At the r2SCAN meta-GGA level, Sn3Si8Ge (No. 157) shows a formation energy referenced to the P3m1 phases of SnGe3 and SnSi3 of 4.841 meV/atom.